Calculated properties

r²SCAN+rVV10 run on CsRbSn2I6 [P63/mmc] finished: E_f = -1.00 eV atom⁻¹
HSEsol run on HfK2Cl6 [P-31m, No. 162] finished: net magnetic moment μ = 0.00 Bohr magnetons per atom